Simulation summary

GaPO4 (space group I-4); r2SCAN; E_form -2.31 eV per atom; vs expt.: GaPO4 (trigonal, P3121): formation enthalpy -1413 kJ/mol
Ta2PdSe4S2 (space group C2/m); r2SCAN+rVV10; E_form -0.84 eV per atom
NaTl2SnBr5 (space group Cmc21); r2SCAN+rVV10; E_form -1.04 eV per atom
BaHgPdF6 (space group C2); r2SCAN; E_form -2.39 eV per atom
CsAuBrCl2 (space group I4/mmm); r2SCAN+rVV10; E_form -1.21 eV per atom
SrCaPdAu (space group F-43m); r2SCAN; E_form -0.68 eV per atom
Sc2AgIn (space group P4/mmm); r2SCAN; E_form -0.41 eV per atom
Na3MnSc3Se8 (space group R-3m); r2SCAN; E_form -1.57 eV per atom
Y4CoAu (space group P-1); r2SCAN; E_form -0.33 eV per atom
ScNiAuZn (space group F-43m); r2SCAN; E_form -0.47 eV per atom
Cr3CoAs4 (space group P2/m); r2SCAN; E_form -0.32 eV per atom
K2TeF7 (space group C2/c); r2SCAN; E_form -2.51 eV per atom